Computed values

* As3SbSTe5 (R3m, No. 160): r2SCAN+D3(BJ) (remark: doubtful: the gap is so narrow that the bands may be crossed or inverted) theoretical direct band gap 0.187 eV
* Hf2TiNi4Ge4 (Immm, No. 71), +0.8% uniaxial strain along [010]: SG4 DOS within ~0.4 eV of E_F 0.453 states/eV per atom, E_strain 0.489 meV atom⁻¹, uniaxial stress (tension positive) 1.590 GPa
* AlB2-type tantalum diboride, +3.6% uniaxial strain along [11-20]: DFT-PBEsol theoretical E_gap 0.00 eV; vs experiment: unstrained TaB2 (P6/mmm): band gap = 0 eV (metallic, no gap)
* CrNbO3 (R-3c, No. 167): DFT-HSE06 theoretical E_gap 0.00 eV
* WRu6Si5 (Cmmm, No. 65): DFT-r2SCAN Debye temperature from elastic constants 432.2 K
* Ag5Co2S4Br (Imm2, No. 44): DFT-PBEsol net magnetization 0.00 μ_B/atom
* Sc2AuS (Cmcm, No. 63): DFT-r2SCAN DOS within ~0.2 eV of E_F 0.491 states/eV per atom
* LaLuAu2O6 (R32, No. 155): DFT-HSE06 theoretical E_gap 0.00 eV
* Mg2AgGaTe3Se (Cm): DFT-r2SCAN theoretical direct band gap 1.731 eV
* KNaSr2Cl6 (R3, No. 146), +0.75% uniaxial strain along [11-20]: DFT-HSE06 theoretical direct band gap 6.648 eV, E_strain 0.087 meV atom⁻¹, uniaxial stress (tension positive) 0.155 GPa
* B2 cobalt monosilicide, spins alternating (001) planes: rVV10 atomic volume 10.8 Å^3/atom
* Zr4N2O5 (I4cm, No. 108): HISS theoretical direct band gap 4.468 eV, harmonic average of the effective mass of holes over crystal directions 1.547 m_e
* AuBi2S3F (P21/m, No. 11), on the lattice of AgBi2S3F: DFT-PBEsol power reflection coefficient at 589 nm 48.51 %, optical constant n at 589 nm 3.892, 589 nm extinction coefficient 2.510, optical constant n at 193 nm 1.196, 193 nm extinction coefficient 1.901
* V2CoNiSi2 (P-4m2): MACE-MPA-0 (machine-learned potential) lowest optical phonon frequency at Γ (imaginary shown as negative) 162.1 cm-1
* Mn2Pd3Ni3 (Pmmm, No. 47): DFT-r2SCAN v_L (polycrystal) 5.339 km s⁻¹, polycrystalline transverse sound velocity 2.841 km s⁻¹, Debye temperature from elastic constants 400.9 K
* ZrNiSi3 (Cmmm), at 6 GPa: MACE-MPA-0 (machine-learned potential) atomic volume 14.7 Å^3/atom
* BaSrCaRuO6 (F-43m, No. 216): DFT (LDA) (remark: not the ground state) DOS within ~0.2 eV of E_F 0.609 states/eV per atom, spin polarization near E_F 32.93 %, largest single-site spin moment (m_max) 0.542 Bohr magnetons
* CoNiGa2 (P4/mmm, No. 123), P4/mmm order with 11% unlike pairs: DFT-PBEsol formation enthalpy -0.37 eV atom⁻¹
* Sn3ZrS3Se5 (Cm, No. 8): TM (remark: doubtful: the gap is so narrow that the bands may be crossed or inverted) theoretical E_gap 0.09 eV
* NbIr2Al3 (P4/mmm, No. 123), on the lattice of NbNi2Al3: DFT-r2SCAN DOS within ~0.2 eV of E_F 0.201 states/eV per atom, Voigt–Reuss–Hill shear modulus 151.1 GPa, E_VRH 386.9 GPa, elastic constant C11 545.3 GPa, elastic constant C12 170.2 GPa, elastic constant C13 213.5 GPa
* Pd12AuSn3 (P4/mmm), +2% uniaxial strain along [001]: DFT-r2SCAN average Poisson strain -0.811 %
* Ni7Al (Fm-3m, No. 225): MEAM (force field) Voigt–Reuss–Hill shear modulus 65.02 GPa, E_VRH 174.3 GPa, elastic constant C11 212.1 GPa, elastic constant C12 166.5 GPa, elastic constant C44 126.7 GPa, isotropic Poisson ratio (VRH) 0.340
* ZrSn2S4Se2 (C2/m, No. 12): r2SCAN+rVV10 formation enthalpy -0.88 eV atom⁻¹
* MgPb3S3Se (R3m, No. 160), +4.5% biaxial strain in the (0001) plane, other dimensions held: DFT-HSE06 theoretical direct band gap 1.248 eV, median optical excitation energy 3.723 eV
* Mo3Co2Cu3 (R32, No. 155), on the lattice of Mo3Rh2Cu3: DFT (LDA) DOS within ~0.2 eV of E_F 0.985 states/eV per atom, spin polarization near E_F -0.44 %, largest single-site spin moment (m_max) 0.173 Bohr magnetons
* Ti3Pd3Si2Ge (P-6, No. 174): DFT-PBEsol DOS within ~0.2 eV of E_F 0.540 states/eV per atom
* TaMnRhPt (Pmmm, No. 47), spins parallel: DFT-PBEsol atomic volume 14.2 Å^3/atom
* Ba4Zn2PNAs2 (Pm, No. 6), -1.5% biaxial strain in the (001) plane: DFT-r2SCAN (remark: doubtful) m_e* 0.76 m_e
* Pb2Zn2SeTe3 (P-4m2, No. 115), at 1.5 GPa: DFT (LDA) atomic volume 30.9 Å^3/atom
* Sc3InN2 (P63/mmc): TM DOS within ~0.4 eV of E_F 0.332 states/eV per atom
* Sc2TaC2 (C2/c), -1% biaxial strain in the (001) plane: DFT-r2SCAN largest C–ligand distance in the first coordination shell 2.350 Å, lattice strain perpendicular to the (001) planes 0.417 %
* U2N2Te (P-3m1): DFT-PBEsol (remark: doubtful) density ρ 11.46 g/cc, average nearest-neighbor distance 2.416 Å; vs experiment: U2N2Te ((Na0.25Bi0.75)2O2Cl type, I4/mmm): density = 10.64 g/cm³ (X-ray density)